Simulation summary

- SrBiO2Br [P21/m], (010) surface, 4.2 Å film: DFT-LDA ionization potential 6.3 eV
- Ca2LuSbO6 (11-20) surface [R-3], 5.7 Å slab: optPBE-vdW ionization potential 5.6 eV